DFT results

Within WC, Mo2Ag2NiAl3 in P4mm (remark: doubtful: it includes the strain energy of another functional's geometry) is found to have an E$_{f}$ of 0.09 eV per atom.